DFT results

## Mg2ZnWO6 (space group R3), Au substituting for Mg (site 2 of 2), 1 in 8
r2SCAN results
net μ_spin per cell: 1 μ_B
maximum local spin moment: 0.505 μ_B

## LaRuZn, (10-10) film, thickness t ≈ 12 Å (ordered-cell indices)
r2SCAN results
near-Fermi-level density of states (DOS, window half-width ≈ 0.2 eV): 0.494 states/eV per atom

## Rb2PdF3Br (space group Amm2, #38)
HISS results
calculated band gap: 3.76 eV

## RhCo3 (space group P4/mmm), (110) surface, 7.2 Å film
LDA results
remark: doubtful: it includes the strain energy of another functional's geometry
surface energy σ: 3.16 J m-2

## Li2Ta3N5 (space group C2/m), Nb substituting for Ta (site 2 of 3), 16.7% Nb
r2SCAN results
near-Fermi-level density of states (DOS, window half-width ≈ 0.4 eV): 0.148 states/eV per atom

## Zr2Pd2AlSb (space group I-42d, #122), (110) face, film thickness 11.0 Å
r2SCAN results
surface energy σ: 1.80 J m-2

## Cs2CuMnCl6 (space group I4/mmm, #139), (100) face, film thickness 14.4 Å
HSE06 results
WF: 5.85 eV

## Zr4SnC2Sb (space group P-6m2, #187)
HSE06 results
calculated band gap: 0.00 eV

## PtSbAs (space group P2_13, #198), neutral point defect As_Pt, supercell of 48 atoms
HSE06 results
calculated energy of the lowest unoccupied state relative to the highest occupied state: 0.000 eV

## BaTiV2O8 (space group P-3m1), Br substituting for O (1-fold site), 1 in 24
HSE06 results
calculated largest energy gap near the Fermi level: 2.148 eV
calculated energy of the lowest unoccupied state relative to the highest occupied state: 1.464 eV
net μ_spin per cell: 1 μ_B
maximum local spin moment: 0.859 μ_B

## LaCrS3 (space group Pnma, #62), (010) face, film thickness 3.8 Å
HSEsol results
E_vac − E_VBM: 5.81 eV

## MgYAu2Zn2 (space group P-3m1), (11-20) surface, 4.4 Å film
r2SCAN results
WF: 4.13 eV